Computed values

compound, symmetry, case, functional, remark, result
IO₂Ta, #63, -, HSE06+D3, -, theoretical E_g^dir 1.890 eV
B6P5Sb, Cm, "neutral Sb-on-P antisite (site 4 of 5), 48-atom cell, from the pure elements", DFT (r2SCAN), -, formation enthalpy 2.30 eV
Sn7C, P-43m, -, vdW-DF-cx, -, average volume per atom 29.7 Å^3/atom
AlCdSbTe, #160, "Bi incorporated on the Te sublattice (BiTe), 1 in every 7 substituted", HISS, "doubtful: the moment doesn't fit the electron count, so bands are partly filled on this k-mesh", theoretical widest band gap in the vicinity of the Fermi level 1.668 eV; theoretical energy gap between occupied and unoccupied states 0.000 eV; M_tot per cell 0.514 μB; highest spin magnetic moment among all atomic sites 0.124 μB
Co₄FeNi₄, #139, -, DFT (r2SCAN), -, "near-Fermi-level density of states (DOS, window half-width ≈ 0.2 eV) 0.966 states/eV per atom; spin polarisation in the vicinity of the Fermi level -72.02 %; highest spin magnetic moment among all atomic sites 2.997 μB"
Ni₃PdSc₃Ti, #15, -, PET-OMat-S (machine-learned potential), -, Hill shear modulus 36.03 GPa; isotropic Young's modulus in the Voigt–Reuss–Hill (VRH) scheme 97.79 GPa; maximum phonon frequency at Γ (simulation cell) 288.2 cm⁻¹; alloy formation enthalpy from the I4/mmm parent compounds Sc₃TiPd₄ and Sc₃TiNi₄ 13.12 meV/atom; Voigt-Reuss-Hill Poisson ratio ν_VRH 0.357; longitudinal sound speed in the polycrystalline material 5.167 km/s
Bi₂La₈Sb₅Si, #72, two solute atoms near each other, DFT (r2SCAN), -, "near-Fermi-level density of states (DOS, window half-width ≈ 0.4 eV) 0.466 states/eV per atom; defect–defect interaction energy (negative if attractive) 0.002 eV"
Pd2Au3Sn2, C2/m, "(010) surface, 5.2 Å film", DFT (r2SCAN), -, "near-Fermi-level density of states (DOS, window half-width ≈ 0.2 eV) 0.436 states/eV per atom"
AlHf₄P, #124, "Ti incorporated on the Hf sublattice (TiHf), 1 in every 16 substituted", DFT (r2SCAN), -, substitution energy E_sub 0.23 eV
MnCo4Ga3, R-3m, -, DFT (PBEsol), -, "near-Fermi-level density of states (DOS, window half-width ≈ 0.4 eV) 0.625 states/eV per atom; spin polarisation in the vicinity of the Fermi level 32.81 %; highest spin magnetic moment among all atomic sites 2.912 μB"
S₂Se₂V₃, #8, -, DFT (r2SCAN), -, magnetic moment per atom 0.29 Bohr magnetons per atom
BaBi₄O₈Sr, #8, -, r2SCANh, doubtful: it includes the strain energy of another functional's geometry, alloy formation enthalpy from the C2/m parent compounds SrBi₂O₄ and BaBi₂O₄ 3.680 meV/atom